Calculated properties

single H$_{2}$S molecule on freestanding graphene with a pore formed by removing one six-carbon ring and capping each of the 6 edge atoms with one H by rev-vdW-DF2 on r2SCAN+rVV10 geometries (remark: r2SCAN+rVV10 missed its lab check on the few such cases measured) -> energy of physisorption (negative if energetically favourable) -0.280 eV
adsorbed AlCl3 on fluorinated bixbyite-phase In2O3(111) with a bridging F density of 3.4 nm⁻², molecular adsorption, coverage 0.56 nm⁻² by HSE06-D3//r2SCAN+rVV10 (remark: not checked against measurements; a bond of the surface opens) -> binding energy relative to ½ Al$_{2}$Cl$_{6}$ (negative = more stable than ½ Al$_{2}$Cl$_{6}$) -2.26 eV
oxygen atom adsorbed on the Al/Ir termination of IrAl(110), lowest-energy site at a coverage of 2.0 O/nm² by rev-vdW-DF2 (remark: this method missed its lab check on pure metals) -> E$_{ads}$(O) vs. H$_{2}$O(g) − H$_{2}$(g) (exothermic if < 0) -0.40 eV
O/NbSi$_{2}$(10$\bar{1}$2) (Si-terminated surface), lowest-energy site at a coverage of 1.0 O/nm² by rev-vdW-DF2 (remark: this method missed its lab check on pure metals) -> E$_{ads}$(O) vs. H$_{2}$O(g) − H$_{2}$(g) (exothermic if < 0) -1.55 eV